When the (110) surface of CrNi5Zn4 in P4/mmm (7.3 Å film) is calculated with MACE-MPA-0 (machine-learned potential), the surface energy is 1.67 J/m2.

When Ge3AsO4F3 in R3 is calculated with DFT-HSE06, the median energy of the optical transitions is 8.654 eV.

When the point defect Pd_Mg^{0} in MgZrPdCu in F-43m, cubic (supercell size: 32 atoms, reference: pure elements) is calculated with DFT-PBEsol, the formation energy is 0.04 eV.

When HfPtTe4 in P-3m1, trigonal is calculated with HISS (remark: doubtful), the density of states within about 0.4 eV of the Fermi level is 0.127 states/eV per atom.

When the (010) surface of Ti3Sn in Cmcm (5.2 Å film) is calculated with DFT-r2SCAN, the surface energy is 1.69 J/m2.

When Ta2Ru3IrAl2 in P4mm, tetragonal is calculated with DFT-HSE06, the density of states within about 0.4 eV of the Fermi level is 0.399 states/eV per atom.

When the point defect Co_Cu (4-fold site) in Ca2MgCu3As4 in C222, orthorhombic (1 in every 9 substituted) is calculated with DFT-PBEsol, the substitution energy is 0.82 eV.

We ran PET-MAD-S 1.6 (machine-learned potential) on ordered K0.8Na0.2At in R-3m, rhombohedral and found that its formation energy is -1.53 eV/atom.